DFT results

Mo3Si (space group Pm-3n), Pd on Si's site, rich limits set by the pure elements or spontaneous vacancies, ignoring other compounds by optB86b-vdW on r2SCAN geometries (remark: not checked against measurements) → defect formation energy of dissolved Pd, Mo-rich chemical potentials, bulk Pd reference 0.13 eV, defect formation energy of dissolved Pd, Si-rich chemical potentials, bulk Pd reference 1.35 eV
orthorhombic TiSi2 (space group Cmcm, No. 63), interstitial helium, most favorable site, He coordination: 5 Si, reference state: He(g) by r2SCAN+rVV10 on rescaled r2SCAN geometries (remark: not checked against measurements) → dissolution energy neglecting zero-point vibrations 4.09 eV, solution energy E_sol with r²SCAN ZPE 4.23 eV
hexagonal V2AlC (space group P6_3/mmc, No. 194), chromium on the vanadium site by RPBE on r2SCAN geometries (remark: not checked against measurements) → heat of solution of chromium (references: bulk Cr and bulk V) 0.75 eV
TaN (space group P-62m), Cr on Ta's site, the lowest of the inequivalent sites, rich limits set by the pure elements or spontaneous vacancies, ignoring other compounds by optB86b-vdW on r2SCAN geometries (remark: not checked against measurements; may not be converged with the cell's size) → defect formation energy of dissolved Cr, Ta-rich chemical potentials, bulk Cr reference 1.78 eV, defect formation energy of dissolved Cr, N-rich chemical potentials, bulk Cr reference -0.90 eV